Calculated properties

β-PtI2 (P2_1/c, No. 14), +4.5% shear, axes [100] and [010] | rev-vdW-DF2 | calculated energy gap 0.87 eV
ordered Zr0.5Ti0.5MoSi2 (Pmm2, No. 25), uniaxial [001] strain of +2%, laterally clamped | LDA (VWN) | electronic density of states near the Fermi level (within about 0.2 eV) 0.641 states/eV per atom
Ta2NbRu3 (P4/mmm, No. 123), ε_biax = -1% in the (001) plane | DFT-PBE | calculated energy gap 0.00 eV
Ta2Nb2Si3Ge (Pm) | DFT-PBEsol | unit-cell parameter a 4.917 Å | lattice parameter b 3.230 Å | length of lattice vector c 8.000 Å | theoretical density 9.207 g cm⁻³ | average nearest-neighbor distance 2.647 Å | angle β between the conventional lattice vectors a and c 90.01 °
2H-SnS2 | GW (G0W0@LDA) | calculated energy gap 2.11 eV; vs experiment: band gap 2.28 eV (single crystal, p-type, halogen-free vapor transport, 5% excess sulfur)
AgCuCl2 (P3m1, No. 156) | DFT-PBEsol | hole effective mass (harmonic mean over directions) 0.686 mₑ | shear modulus (VRH average) 5.24 GPa | modulus of elasticity (Hill average) 15.15 GPa | C11 47.40 GPa | C12 37.73 GPa
fcc Ag, +1.5% [110] uniaxial strain | DFT-PBEsol | theoretical density 10.77 g cm⁻³ | average nearest-neighbor distance 2.854 Å | minimum first-shell distance around Ag 2.854 Å | longest Ag bond length in the first coordination shell 2.908 Å | average transverse strain -0.684 %; vs experiment: unstrained Ag (Fm-3m): density 10.5 g/cm³ (bulk)
body-centered cubic V | WC | electronic density of states near the Fermi level (within about 0.2 eV) 1.710 states/eV per atom | average Fermi velocity 4.090 10⁵ m/s